First-principles data

When ZrSiSe₄ (I4₁/amd) is calculated with B1WC, the computed lowest direct band-gap energy E_dir is 1.923 eV.